Computed values

A15 SnTa3, La_Ta, on 1 of 24 sublattice sites
functional: HSEsol
DOS within ~0.4 eV of E_F: 0.678 states/eV per atom